Calculated properties

| compound | symmetry | functional | shear modulus G [GPa] | Young's modulus E [GPa] | Poisson's ratio | calculated density [g/cm³] | hydrostatic bulk modulus [GPa] | universal anisotropy index A^U |
|---|---|---|---|---|---|---|---|---|
| tetragonal C$_{8}$H$_{24}$MnN$_{2}$Se$_{10}$Sn$_{4}$ | I-4 | r²SCAN+rVV10 | 7.4 | 19.0 | 0.28 | 3.29 | 14.5 | 1.1 |
| monoclinic La$_{4}$PtPTe$_{2}$ | P2/m | r²SCAN+rVV10 | 27.3 | 71.6 | 0.31 | 7.00 | 63.2 | 0.53 |